Simulation summary

- B1 Ni3 (110) surface (space group #82), 11.8 Å film: SOGGA (remark: doubtful: it includes the strain energy of another functional's geometry) surface energy σ 2.5 J m-2
- L21 MgNi2Sb (110) surface, 6.5 Å film: r2SCAN surface energy σ 0.9 J m-2
- S3 Zr1 (space group #11), point defect Ca_Zr, 1 in 8: TASK net spin magnetisation per cell 2 μ_B, maximum atom-resolved spin moment 0.222 μ_B
- T2-Ta5B2Si, point defect Si_B^0, 32-atom cell: r2SCAN+SOC electronic density of states near the Fermi level (within about 0.4 eV) 0.283 states/eV per atom
- CaGa2Al (space group Pnma): PBEsol electronic density of states near the Fermi level (within about 0.4 eV) 0.317 states/eV per atom
- Ag1 Cu7 (110) surface (space group #123), 3.7 Å film: HSE06 calculated energy band gap 0.0 eV
- Co3 Ga4 Mn1 (110) surface (space group #123), 5.9 Å film: PBEsol surface energy σ 1.8 J m-2
- L12 Pt3In (space group Pm-3m), Sn substituting for Pt, 1 in 24: SOGGA electronic density of states near the Fermi level (within about 0.4 eV) 0.510 states/eV per atom
- C1 Mo2 N3 Nb2 (space group #156): optB88-vdW electronic density of states near the Fermi level (within about 0.4 eV) 0.426 states/eV per atom
- Ag3AsSe4 (space group Pmn21), (100) surface, 11.9 Å film: r2SCAN surface energy σ 0.3 J m-2
- B1 Ba1 Li1 O3 (space group #14), point defect Ge_B, 1 in 8: SCAN+rVV10 net spin magnetisation per cell 1 μ_B, maximum atom-resolved spin moment 0.267 μ_B
- Cd1 Cu2 S1 Se3 Sn1 (space group #8), point defect Te_Se (site 2 of 2), 1 in 12: r2SCAN0 (remark: doubtful) calculated width of the largest electronic gap close to E_F 1.706 eV
- Nb7 Rh6 (space group #166): SevenNet-0 (machine-learned potential) minimum optical phonon frequency ω_min at the Γ point (imaginary modes negative) 52.55 cm-1
- Sr4CaS5 (space group I4/mmm): PBEsol ΔE_f -2.2 eV per atom
- TiSiO4 (space group P-421m), (001) surface, 11.4 Å film: HSE06 calculated energy band gap 3.4 eV
- Ti5AlSn2 (space group I4/mcm), (101) surface, 11.5 Å film: MGGAC electronic density of states near the Fermi level (within about 0.2 eV) 1.045 states/eV per atom